compound; symmetry; case; theory; remark; result; lab value
orthorhombic NbMoN2; Pmm2, orthorhombic; C(N) (next to 2 Mo and 4 Nb), 6.25% C; DFT-PBEsol; -; density of states within about 0.4 eV of the Fermi level 0.356 states/eV per atom; -
trigonal InAlSb2; P3m1, trigonal; (11-20)-oriented surface, 4.5 Å film; DFT (r2SCAN); -; "mean distance to the nearest neighbour 2.669 Å; distance between the film's outermost nuclei 3.008 Å; shortest distance between two atoms 2.628 Å"; -
platinum digermanide (PtGe2); -; slab cut parallel to the (010) plane, about 12 Å thick, with Pb for the outermost Ge; DFT (r2SCAN); -; work function 4.16 eV; -
Ti2MnCo; Fm-3m; V substituting for Ti, 1 in 16; rSCAN; -; density of states within about 0.4 eV of the Fermi level 0.483 states/eV per atom; -
monoclinic BiInSe3; C2/m, monoclinic; -; DFT (LDA); -; energy of formation -0.41 eV/atom; -
MnFe; Pm-3m; (110) surface, 5.9 Å film; DFT-PBEsol; -; work function 5.01 eV; -
TiTaSi4; Amm2; -; DFT (r2SCAN); -; density of states within about 0.4 eV of the Fermi level 0.377 states/eV per atom; -
trirutile-type lithium hexafluorotitanate; -; -; DFT (LDA); -; calculated band gap 4.61 eV; -
orthorhombic PtNiGe2; Pmn21, orthorhombic; (100)-oriented surface, 3.6 Å film; WC; doubtful: it includes the strain energy of another functional's geometry; surface energy 1.14 J/m2; -
wolframite-type manganese molybdate; P2/c, monoclinic; (001)-oriented surface, 7.5 Å film; DFT-PBE; not the ground state; electron affinity 5.01 eV; -
PbFCl-type PrOCl; P4/nmm; (100) surface, 4.0 Å film; DFT-PBE; -; ionization energy 4.36 eV; -
A-type Y2O3; P-3m1; (11-20) surface, 3.7 Å film; DFT-PBE; -; electron affinity 1.83 eV; Y2O3 (Ia-3): electron affinity = 1.84 eV
cubic Zn4SeS3; P-43m, cubic; -; DFT-PBEsol; -; static permittivity 9.3; -
trigonal InAl3N3As; P3m1, trigonal; Zn(In), under +3% of biaxial strain in the (0001) plane (on the ordered crystal's own axes), 1 in 4; DFT-PBEsol; doubtful; density of states within about 0.4 eV of the Fermi level 0.076 states/eV per atom; -
trigonal In2NP; P3m1, trigonal; (11-20)-oriented surface, 9.5 Å film; DFT-PBEsol; -; "mean distance to the nearest neighbour 2.222 Å; distance between the film's outermost nuclei 8.720 Å; shortest distance between two atoms 2.059 Å"; -
orthorhombic NbMo; Cmmm, orthorhombic; (100)-oriented surface, 4.8 Å film; DFT-PBEsol; -; surface energy 3.25 J/m2; -
trigonal HfSSe; P3m1, trigonal; 2D slab, 4 layers; DFT-PBE; doubtful; electron affinity 5.21 eV; -
B1 scandium antimonide; -; (001)-oriented surface, 8.8 Å film; RPBE; doubtful: it includes the strain energy of another functional's geometry; surface energy 0.42 J/m2; -
orthorhombic TiGeO4; Cmmm, orthorhombic; (010)-oriented surface, 9.6 Å film; DFT-PBEsol; -; surface energy 1.14 J/m2; -
orthorhombic Mo2AsP; Pmc21, orthorhombic; -; DFT-PBE; -; "lattice constant a 3.315 Å; lattice constant b 6.385 Å; lattice constant c 5.878 Å; density 7.949 g/cm³; mean distance to the nearest neighbour 2.493 Å; shortest distance between two atoms 2.467 Å"; -
triclinic Bi2Sb4Te9; P1, triclinic; Br(Te) (site 3 of 9), 1 in 18; r2SCAN+D3(BJ); -; "lattice constant a 4.372 Å; mean distance from the doped site to its 6 nearest neighbours 3.262 Å; change in volume per atom 0.378 %"; -
rhombohedral Si3C2; R3m, rhombohedral; B(C) (site 4 of 4), 6.25% B; rSCAN; -; density of states within about 0.4 eV of the Fermi level 0.166 states/eV per atom; -
α-ZrSi; Pnma; W substituting for Zr, 25% W; DFT-PBEsol; -; density of states within about 0.4 eV of the Fermi level 0.510 states/eV per atom; -
Zr2TiSnN4Cl4; Fmm2; sheet, 3 layers; hybrid DFT (HSE06); -; calculated smallest direct gap 2.400 eV; -
monoclinic Ga3AlN3P; Cm, monoclinic; (010)-oriented surface, 8.3 Å film; DFT (r2SCAN); -; ionization energy 5.25 eV; -
NaTi2O3; P-3m1; F substituting for O (6-fold site), 8.33% F; DFT-PBE; -; "lattice constant a 3.085 Å; lattice constant c 7.848 Å; mean distance from the doped site to its 6 nearest neighbours 2.321 Å; change in volume per atom 2.348 %"; -
trigonal Pt2SSe3; P-3m1, trigonal; Va(Pt) (q = 0) (site 1 of 3), 36-atom cell, from the pure elements; SevenNet-l3i5 (machine-learned potential); doubtful: it includes the strain energy of another functional's geometry; defect formation energy 1.38 eV; -
rutile VO2; P42/mnm; (100) surface, 9.1 Å film; DFT-PBE; -; net moment 0.33 μB/atom; -
MgPb4SnSe5S; Pm; -; GLLB-SC; -; hole mass (harmonic mean over directions) 0.146 m_e; -
2H-tantalum disulfide; -; 2D slab, 2 layers; DFT-PBE; -; density of states within about 0.2 eV of the Fermi level 0.745 states/eV per atom; -
YSc2N3; Immm; (010) surface, 4.7 Å film; hybrid DFT (HSE06); -; electron affinity 2.06 eV; -
Ga7AsSb6; Cm; S substituting for Sb (site 3 of 6), 1 in 18; DFT-PBE; doubtful; density of states within about 0.4 eV of the Fermi level 0.092 states/eV per atom; -